Computed values

Formula	Space group	Theory	Result
HfS2Se2Sn	Pm	PET-OMAD-S+D3(BJ) (machine-learned potential)	volume 22 Å³/atom
CMoN2Ru2	P3m1	LAK	density of states within about 0.2 eV of the Fermi level 0.284 states/eV per atom
GeSi	P3m1	DFT (PBEsol)	calculated smallest direct gap 0.503 eV
AgCrTe2	R3m	r2SCAN meta-GGA	net moment 0.8 μB/atom